First-principles data

| formula | space group | case | method | remark | result |
|---|---|---|---|---|---|
| cubic Kr | Im-3m, No. 229 | - | PET-MAD-S 1.6+D3(BJ) (machine-learned potential) | - | energy relative to fcc -3.00 meV per atom |
| orthorhombic Rh | Cmcm, No. 63 | - | r²SCAN-L | doubtful: it includes the strain energy of another functional's geometry | energy relative to fcc 97.92 meV per atom |
| face-centered cubic Rn | - | started as R-3m | LDA | - | energy relative to fcc 0.03 meV per atom; ν_H 0.289 |